| Compound | Symmetry | Case | Functional | Remark | Result |
|---|---|---|---|---|---|
| ordered Ba$_{0.8}$Sr$_{0.2}$S | Immm, orthorhombic | - | r²SCAN+rVV10 | - | isochoric specific heat at 298 K 0.300 J/(g K) |
| MgS | R3m | at 300 K | r2SCAN | - | frequency below which heat is carried (50%) 96 cm-1; frequency below which heat is carried (90%) 180 cm-1 |
| Ca3Al3TaSi2O14 | P321 | holes | r²SCAN with spin–orbit coupling | The holes are so heavy that they may hop rather than move in bands, which the calculation assumes | Seebeck coefficient at 300 K (doping 1e+18 per cm³) 752 μV/K; Seebeck coefficient at 300 K (doping 1e+19 per cm³) 554 μV/K; Seebeck coefficient at 300 K (doping 1e+20 per cm³) 359 μV/K; Seebeck coefficient at 300 K (doping 1e+21 per cm³) 175 μV/K |
| YBO3 | Cmcm | holes | HSE06 with spin–orbit coupling | - | Seebeck coefficient at 900 K (doping 1e+18 per cm³) 803 μV/K; Seebeck coefficient at 900 K (doping 1e+19 per cm³) 604 μV/K; Seebeck coefficient at 900 K (doping 1e+20 per cm³) 406 μV/K; Seebeck coefficient at 900 K (doping 1e+21 per cm³) 207 μV/K |
| Sr$_5$As$_4$ | Cmce, orthorhombic | absolute temperature 600 K | r²SCAN+rVV10 | - | frequency below which heat is carried in 100 nm grains (50%) 44 cm-1; frequency below which heat is carried in 100 nm grains (90%) 123 cm-1 |
| LuU$_4$O$_4$S$_5$ | I4/mmm, tetragonal | - | r2SCAN | - | net moment 0.63 μB per atom |
| ordered SnSe$_{0.25}$S$_{0.75}$ | Pm, monoclinic | - | r²SCAN+rVV10 | - | vibrational free energy (50 K) 25 meV/atom; vibrational free energy (100 K) 18 meV/atom; vibrational free energy (200 K) -7 meV/atom; vibrational free energy (298 K) -43 meV/atom; vibrational free energy (600 K) -198 meV/atom; vibrational free energy (1000 K) -463 meV/atom |
| SrYCuSe$_2$S | Cmcm, orthorhombic | n-type carriers | HSE06 with spin–orbit coupling | - | highest power factor over relaxation time (300 K) 3.3 ×10¹⁰ W/(m K² s); highest power factor over relaxation time (600 K) 9.4 ×10¹⁰ W/(m K² s); highest power factor over relaxation time (900 K) 17 ×10¹⁰ W/(m K² s) |
| Bi2Sn4Se7 | C2/m | electrons | HSE06 with spin–orbit coupling | - | Seebeck coefficient at 600 K (doping 1e+18 per cm³) -51 μV/K; Seebeck coefficient at 600 K (doping 1e+19 per cm³) -56 μV/K; Seebeck coefficient at 600 K (doping 1e+20 per cm³) -84 μV/K; Seebeck coefficient at 600 K (doping 1e+21 per cm³) -34 μV/K |
| KNbS$_2$ | P6$_3$/mmc, hexagonal | - | r2SCAN | - | energy above hull 0.0 meV/atom; cohesive energy 4.69 eV/atom; density 4.04 g/cm³ |
| Ca$_3$Hg | Pnma, orthorhombic | Ca 2p core level, reference: calcium, in space group 225 | r2SCAN | - | binding energy from the Fermi level 346.01 eV; binding energy shift -0.19 eV; initial state part of the shift -0.20 eV; screening part of the shift 0.02 eV |
| ScAlCO | P6$_3$mc, hexagonal | - | r2SCAN | signs depend on the cell's orientation | second-harmonic coefficient (d33) -28.8 pm/V; second-harmonic coefficient (d31) 16.2 pm/V |